Simulation summary

When Sn16In16NiO55 (P-43m, no. 215) is calculated with HSE, the computed band gap is 1.73 eV.
When TaMo2C3 (P-62m) is calculated with r²SCAN, the density is 10.57 g/cm³, the energy above competing phases is 149 meV/atom, the cohesive energy is 7.20 eV/atom and the states at Fermi level is 0.33 per eV per atom.
When CuK3S2 (R-3c, no. 167) is calculated with r2SCAN+rVV10, the density is 2.28 g/cm³, the energy above competing phases is -19 meV/atom and the cohesive energy is 3.26 eV/atom.
We ran r2SCAN+rVV10 on ordered Cd0.5Zn0.5Te (I-42d, no. 122) and found that its shear modulus is 19 GPa and its Young's modulus is 49 GPa.
We ran r2SCAN+rVV10 on TaZn2N3 (Cmc2_1, no. 36) and found that its bulk modulus is 161 GPa.
When the (102) surface of MnBrCl (Pmmn) is calculated with r2SCAN+rVV10, the surface energy is 0.21 J/m².
We ran r2SCAN+rVV10 on Tl4SeCl2 (I-42d, no. 122) and found that its computed band gap is 1.36 eV.
We ran r²SCAN on 2H delafossite AlAuO2 and found that its computed band gap is 0.99 eV.
We ran r²SCAN on AlGe2AsO8 (Cmmm, no. 65) and found that its bulk modulus is 244 GPa.
We ran derived from HSE06, and from the study of self-trapping (r2SCAN, with the carrier's self-interaction removed), with any spin-orbit correction on TlAc3O6 (R-3) and found that its computed band gap, with any spin-orbit shift, less the depth of the self-trapped electron's level is 1.11 eV.
When UCoBa2O6 (Fm-3m, no. 225) is calculated with r2SCAN+U, the magnetic moment is 0.00 μB per atom.
We ran r2SCAN+U on Mo2TaCrO10 (P2_1/m, no. 11) and found that its volume is 12.5 Å³ per atom.